First-principles data

r2SCAN+rVV10 predicts that a surface Ru atom (bonded to O and 9 Ru, and to 2 C and Cr of the adsorbate; 0.9 Å below the adsorbate-free surface's top heavy atom) beside reacted Cr(CO)6 (split into C5CrO5 (on Ru) and CO (on Ru)) on O-precovered Ru(0001) (0.25 ML, hcp sites, 2×2) (coverage = 0.99/nm2) (remark: other products may be lower) has a d_Ru-O of 2.05 Å, a lower end of the Ru–Ru bond-length range of 2.63 Å, a max. Ru-Ru bond distance of 2.83 Å, a distance from surface Ru to the bonded C atom of the adsorbate of 2.25 Å and a distance from surface Ru to the bonded Cr atom of the adsorbate of 2.69 Å.